Calculations on KEuCr2O8 (space group C2/m) with r2SCAN yield an elastic constant (C11) of 22.8 GPa, an elastic constant (C12) of 9.3 GPa, an elastic constant (C13) of 8.3 GPa, an elastic constant (C22) of 76.1 GPa, an elastic constant (C23) of 24.8 GPa and an elastic constant (C33) of 38.9 GPa.
With r2SCAN, we obtain for SmScSi (space group I4/mmm) an elastic constant (C11) of 127 GPa, an elastic constant (C12) of 47.9 GPa, an elastic constant (C13) of 39.5 GPa, an elastic constant (C33) of 168 GPa, an elastic constant (C44) of 46.0 GPa and an elastic constant (C66) of 71.9 GPa.
With r2SCAN, we obtain for Nd2Re3Si5 (space group P4/mnc) an elastic constant (C11) of 313 GPa, an elastic constant (C12) of 115 GPa, an elastic constant (C13) of 113 GPa, an elastic constant (C33) of 203 GPa, an elastic constant (C44) of 93.5 GPa and an elastic constant (C66) of 118 GPa.
With r2SCAN, we obtain for VRhIr4 (space group #65) an elastic constant (C11) of 555 GPa, an elastic constant (C12) of 244 GPa, an elastic constant (C13) of 239 GPa, an elastic constant (C22) of 541 GPa, an elastic constant (C23) of 219 GPa and an elastic constant (C33) of 557 GPa.